[RPBE//rev-vdW-DF2] (CH3)3CNH2(ads) → (CH3)3CNH(ads) + H(ads) on Mo(110) at a CH2CHCHCH2 precoverage of 1.8 nm⁻², slab area 1.12 × 10⁻¹⁴ cm² per cell (remark: the layer has a lower arrangement that the search missed; any barrier to entering the layer is left out): energy of the transition state relative to the gas-phase reactant = 0.83 eV
[r2SCAN+rVV10//rev-vdW-DF2] reaction Rh(EtCp)(cod)* → Rh(cyclo[CH2CH2CHCHCH2CHCHCH])(EtCp)* + H* on Rh(111) precovered with 7.6 O per nm², 1.57 nm² cell, cod: 1,5-cyclooctadiene (remark: the same calculation in rev-vdW-DF2 missed its lab check on clean surfaces' barriers; the layer has a lower arrangement that the search missed; the layer rearranges into a higher form than its reference, and a lower one may exist; the search may have missed a lower arrangement of the layer; any barrier to entering the layer is left out; the slab's lower magnetic state isn't used): energy of the transition state relative to the gas-phase reactant = -0.80 eV
[RPBE//rev-vdW-DF2] reaction Ru(CH2CHCHCH2)(PhEt)* → Ru(PhEt)* + CH2CHCHCH2* on Ru(0001) precovered with 1.3 PhEt per nm², 1.59 nm² cell, PhEt: ethylbenzene (remark: the barrier may be far too high, as the path may not begin at the reactant's lowest pose; DFT didn't follow the whole path): energy of the transition state relative to the gas-phase reactant = 1.71 eV, energy of the transition state less that on the clean surface, both relative to the gas = 1.25 eV
[r2SCAN+rVV10//rev-vdW-DF2] step 1,3-cyclohexadiene* → cyclo[CH2CHCHCHCHCH]* + H* on Ir(111) bearing a precoverage of 2.9 PF3 per nm², 1.03 nm² cell, chd: 1,3-cyclohexadiene (remark: the same calculation in rev-vdW-DF2 missed its lab check on clean surfaces' barriers; any barrier to entering the layer is left out): energy of the transition state relative to the gas-phase reactant = -2.18 eV
[RPBE//rev-vdW-DF2] the reaction SiH3Cl* → SiH2Cl* + H* on Si-terminated tetragonal MoSi2(112) precovered with 4.0 PF3 per nm², 1.24 nm² cell (remark: the layer has a lower arrangement that the search missed; the search may have missed a lower arrangement of the layer): energy of the transition state relative to the gas-phase reactant = 0.97 eV, energy of the transition state less that on the clean surface, both relative to the gas = 0.49 eV
[optB88-vdW//rev-vdW-DF2] reaction Ni(iPr-amd)2* → Ni(CH3CH(CH3)NC(CH3)NC(CH3)CH3)(iPr-amd)* + H* on Al/Ni-terminated NiAl(110) precovered with 0.6 iPr-amd per nm², 1.64 nm² cell, iPr-amd: N,N'-diisopropylacetamidinate (remark: the same calculation in rev-vdW-DF2 missed its lab check on clean surfaces' barriers; any barrier to entering the layer is left out): energy of the transition state relative to the gas-phase reactant = -0.62 eV
[RPBE//rev-vdW-DF2] reaction AlH3(N(CH3)3)* → AlH2(N(CH3)3)* + H* on Al-terminated RuAl(100) precovered with 2.5 (EtCp) per nm², slab area 1.61 × 10⁻¹⁴ cm² per cell (remark: the layer rearranges into a higher form than its reference, and a lower one may exist; the search may have missed a lower arrangement of the layer; any barrier to entering the layer is left out): energy of the transition state relative to the gas-phase reactant = 1.63 eV
[r2SCAN+rVV10//rev-vdW-DF2] the reaction SiH2I2* → SiHI2* + H* on Co/Si-terminated CoSi(100) precovered with 8.5 Cl per nm², 1.17 nm² cell (remark: the same calculation in rev-vdW-DF2 missed its lab check on clean surfaces' barriers; the layer rearranges into a higher form than its reference, and a lower one may exist; the slab's lower magnetic state isn't used): energy of the transition state relative to the gas-phase reactant = 1.18 eV
[r2SCAN+rVV10//rev-vdW-DF2] surface reaction Al(CH3)3(a) → Al(CH3)2(a) + CH3(a) on Al-terminated Al3Ti(110) with Br preadsorbed at 8.6 atoms nm⁻², slab area 1.4 × 10⁻¹⁴ cm² per cell (remark: the same calculation in rev-vdW-DF2 missed its lab check on clean surfaces' barriers; the layer has a lower arrangement that the search missed; the surface itself rearranges; counts from the reactant's rearranged layer; the top may be too high, as its layer is in a higher form than the reactant's; may include a further rebuilding of the surface; any barrier to entering the layer is left out): energy of the transition state relative to the gas-phase reactant = 0.24 eV
[optB88-vdW//rev-vdW-DF2] reaction Cu(hfac)(cod)* → Cu(cyclo[CH2CH2CHCHCH2CHCHCH])(hfac)* + H* on Al-terminated θ-CuAl2(001) precovered with 15.9 Al per nm², 1.83 nm² cell, cod: 1,5-cyclooctadiene, hfac: hexafluoroacetylacetonate (remark: the same calculation in rev-vdW-DF2 missed its lab check on clean surfaces' barriers): energy of the transition state relative to the gas-phase reactant = -1.70 eV, energy of the transition state less that on the clean surface, both relative to the gas = 0.52 eV
[RPBE//rev-vdW-DF2] reaction Ti(CH3)Cl3* → TiCl3* + CH3* on Al-terminated γ-TiAl(110) precovered with 6.6 C2H5 per nm², slab area 1.37 × 10⁻¹⁴ cm² per cell (remark: the barrier may be far too high, as the path may not begin at the reactant's lowest pose; the surface itself rearranges; the layer rearranges into a higher form than its reference, and a lower one may exist; may include a further rebuilding of the surface): energy of the transition state relative to the gas-phase reactant = 5.26 eV
[r2SCAN+rVV10//rev-vdW-DF2] dissociation of adsorbed Si3H8 into SiH3SiH2SiH2* and H* on Si-terminated NbSi2(10-12) bearing 3.9 N(CH3)2 per nm², slab area 1.53 × 10⁻¹⁴ cm² per cell (remark: the same calculation in rev-vdW-DF2 missed its lab check on clean surfaces' barriers; the surface itself rearranges; the layer rearranges into a higher form than its reference, and a lower one may exist; any barrier to entering the layer is left out; the top lies below the separated reactants or products): energy of the transition state relative to the gas-phase reactant = -0.52 eV
[optB88-vdW//rev-vdW-DF2] reaction Ni(iPr-dad)2* → Ni(CH3CH(CH3)NCHCHNC(CH3)CH3)(iPr-dad)* + H* on Ni/Si-terminated NiSi(111) precovered with 3.9 CH3 per nm², 1.54 nm² cell, iPr-dad: 1,4-diisopropyl-1,4-diazabutadiene (remark: the same calculation in rev-vdW-DF2 missed its lab check on clean surfaces' barriers; any barrier to entering the layer is left out): energy of the transition state relative to the gas-phase reactant = -0.52 eV
[optB88-vdW//rev-vdW-DF2] surface reaction SiH3CH3(a) → CH3(a) + SiH3(a) on Si-terminated CoSi2(111) with Co preadsorbed at 5.4 atoms nm⁻², slab area 1.12 × 10⁻¹⁴ cm² per cell (remark: the same calculation in rev-vdW-DF2 missed its lab check on clean surfaces' barriers; only an estimate, as no saddle converged): energy of the transition state relative to the gas-phase reactant = -0.94 eV
[r2SCAN+rVV10//rev-vdW-DF2] reaction SiH4* → SiH3* + H* on Ni-terminated δ-Ni2Si(100) (axes b < a < c) precovered with 1.9 (EtCp) per nm², slab area 1.57 × 10⁻¹⁴ cm² per cell (remark: the same calculation in rev-vdW-DF2 missed its lab check on clean surfaces' barriers; any barrier to entering the layer is left out): energy of the transition state relative to the gas-phase reactant = -1.49 eV
[optB88-vdW//rev-vdW-DF2] step SiF4* → SiF3* + F* on F-precovered CsCl-type RuSi(110) (Ru/Si termination, 12.3 F nm⁻²), slab area 0.97 × 10⁻¹⁴ cm² per cell (remark: the same calculation in rev-vdW-DF2 missed its lab check on clean surfaces' barriers; the layer has a lower arrangement that the search missed; the surface itself rearranges; counts from the reactant's rearranged layer; may include a further rebuilding of the surface): energy of the transition state relative to the gas-phase reactant = 1.74 eV